Computed values

gas-phase ion-pair formation e⁻ + ZnCpCl → ZnCl⁻ + Cp⁺ + e⁻ by PBE0-D3(BJ)//ωB97X-D3(BJ) (remark: not checked against measurements) -> E_th (thermochemical, 0 K) 9.00 eV
dissociative ionization of gaseous C5F10O into CF3C(O)C(CF3)2 + F⁺ + 2 e⁻ by electron impact, parent molecule: perfluoro(3-methyl-2-butanone) by r2SCAN-D4//ωB97X-D3(BJ) -> E_th (thermochemical, 0 K) 21.74 eV
gas-phase dissociative electron attachment e⁻ + RhCp(C2Me2)(CO) → Rh(C2Me2)(CO)⁻ + Cp, C2Me2: 2-butyne by B2GP-PLYP-D3(BJ)//ωB97X-D3(BJ) (remark: not checked against measurements) -> E_th (thermochemical, 0 K) 1.82 eV
the gas-phase ion-pair formation e⁻ + MoCl4(NCMe)2 → MoCl4(NCMe)⁻ + MeCN⁺ + e⁻, NCMe: acetonitrile by r2SCAN-D4//ωB97X-D3(BJ) (remark: not checked against measurements) -> E_th (thermochemical, 0 K) 10.00 eV
WO⁺ + Cl + 2e⁻ channel in electron ionization of gaseous WOCl by r2SCAN-D4//ωB97X-D3(BJ) (remark: not checked against measurements) -> E_th (thermochemical, 0 K) 12.55 eV
gas-phase dissociative ionization e⁻ + InH2(hmds) → InH2 + hmds⁺ (rearranged) + 2 e⁻, hmds: bis(trimethylsilyl)amido by B2GP-PLYP-D3(BJ)//ωB97X-D3(BJ) (remark: not checked against measurements) -> E_th (thermochemical, 0 K) 9.22 eV
gas-phase DEA pathway of InCl2(PH3) with InCl2⁻ as the ionic fragment and PH3 as the neutral fragment by ωB97M-V//ωB97X-D3(BJ) (remark: not checked against measurements) -> E_th (thermochemical, 0 K) -2.88 eV
gas-phase dissociative ionization e⁻ + WPhF5 → WF5⁺ + Ph + 2 e⁻ by PBE0-D3(BJ)//ωB97X-D3(BJ) (remark: not checked against measurements) -> E_th (thermochemical, 0 K) 11.47 eV
gas-phase dissociative electron attachment e⁻ + Hf(MeCp)(NMe2)3 → Hf(NMe2)3⁻ + MeCp by r2SCAN-D4//ωB97X-D3(BJ) (remark: not checked against measurements) -> E_th (thermochemical, 0 K) 3.96 eV
the gas-phase dissociative electron attachment e⁻ + InMe(NHMe) → In(NHMe)⁻ + CH3 by ωB97M-V//ωB97X-D3(BJ) (remark: not checked against measurements) -> E_th (thermochemical, 0 K) 0.79 eV
the gas-phase dissociative ionization e⁻ + H2NCH2CH2NH2 → NH2CH2CH2⁺ (rearranged) + NH2 + 2 e⁻, parent molecule: ethylenediamine by PBE0-D3(BJ)//ωB97X-D3(BJ) -> E_th (thermochemical, 0 K) 8.83 eV
gas-phase dipolar dissociation e⁻ + BH(NH3) → BH⁻ + NH3⁺ + e⁻ by ωB97M-V//ωB97X-D3(BJ) (remark: not checked against measurements; a ground state's spin is unsure) -> E_th (thermochemical, 0 K) 10.65 eV
electron-induced breakup of a free Sc(NH2) molecule into atomic scandium, the NH2⁺ cation and 2 outgoing electrons by PBE0-D3(BJ)//ωB97X-D3(BJ) (remark: not checked against measurements) -> E_th (thermochemical, 0 K) 14.73 eV
the gas-phase dissociative electron attachment e⁻ + MoOBr3 → MoOBr2⁻ + Br by r2SCAN-D4//ωB97X-D3(BJ) (remark: not checked against measurements) -> E_th (thermochemical, 0 K) 1.05 eV
gas-phase dissociative electron attachment e⁻ + Ru(allyl)Br → RuBr + allyl⁻ by ωB97M-V//ωB97X-D3(BJ) (remark: not checked against measurements; unsure, as CCSD(T) disagrees) -> E_th (thermochemical, 0 K) 2.39 eV
gas-phase DEA reaction RuCl(CO)4 + e⁻ → Ru(CO)4 + Cl⁻ by r2SCAN-D4//ωB97X-D3(BJ) (remark: not checked against measurements) -> E_th (thermochemical, 0 K) -0.68 eV